formula	space group	method	electron effective mass m* along a direction tilted 28° from the reciprocal axis b* [m_0]	effective mass of electrons at an angle of 11° to [111] [m_0]	effective mass of electrons at an angle of 28° to [11$\bar{1}$] [m_0]
PdAgF$_{6}$	P$\bar{1}$	DFT (r2SCAN)	8.3	12	18